First-principles data

| Compound | Symmetry | Case | Functional | Remark | Mean electron mass [electron masses] | expt. |
|---|---|---|---|---|---|---|
| CuBiBaSe3 | No. 63 | - | DFT-PBEsol | - | 0.26 | - |
| Mg7Se5Te2 | R3m | +2% uniaxial strain along [11-20], other dimensions held | DFT-r2SCAN | - | 0.21 | - |
| chalcopyrite ZnSiP2 | I-42d | +1.6% biaxial strain in the (001) plane | DFT-HSE06 | - | 0.35 | unstrained ZnSiP2 (I-42d): electron mass = 0.4 m_e (single crystal) |
| CoBaNaH6 | No. 216 | - | vdW-DF2 | - | 0.98 | - |
| AlPGeS | No. 156 | in the AlPSiS lattice | r2SCAN+D3(BJ) | - | 0.47 | - |
| NbRb3O4 | No. 121 | +3% biaxial strain parallel to (100) | DFT-PBEsol | - | 0.58 | - |
| Ga2O3 | Pnma | +2.25% uniaxial strain along [100] | rev-vdW-DF2 | - | 0.23 | Ga2O3 (β, C2/m): electron mass = 0.28 m_e (isotropic average, n-type, optical Hall effect) |
| KBe2BO3F2 | R32 | - | DFT-PBEsol | - | 0.58 | - |
| PtNiO4 | No. 164 | - | r2SCAN+rVV10 | - | 1.23 | - |
| SrHfTeO6 | P312 | - | DFT-r2SCAN | - | 0.54 | - |
| C30H20 | No. 2 | - | AK13 | doubtful | 7.96 | - |
| VCsCl6 | No. 166 | - | HISS | - | 1.64 | - |
| C3H8ClNO4 | P21/c | at 1 GPa | r2SCAN+D3(BJ)-ATM | - | 1.25 | - |
| NbAg3S3Se | No. 160 | - | DFT-r2SCAN | - | 1.33 | - |
| C14H14N4O6 | No. 2 | pressure: 2 GPa | DFT (LDA) | - | 3.45 | - |
| Pb3STeSe | C2/m | - | DFT (LDA) | doubtful | 0.12 | - |